ReSTe (F-43m) was studied in HSE03, where its calculated band gap equals 0.4 eV.
a (1 1 0)-oriented CuSnAs2 surface (I-42d) (4.1 Å film) was studied in MACE-MPA-0 (machine-learned potential), where its surface energy per unit area equals 0.5 J m⁻².
A nanosheet of ZrSeTe (P3m1) (1 layer) was studied in PBE+D3(BJ), where its mean density of states in a window of roughly ±0.2 eV centred on EF equals 0.262 states/eV per atom.
Within GGA-PBEsol, a (0 1 0)-oriented HfPtSi surface (Pnma) (7.7 Å film) is found to have a surface energy per unit area of 2.5 J m⁻².